Q: What does PET-OMAD-S (machine-learned potential) give for Mg2Ag2SbAs (space group P-4m2)?
A: The E_mix (ref. MgAgSb and MgAgAs, both F-43m) is 9.423 meV atom⁻¹.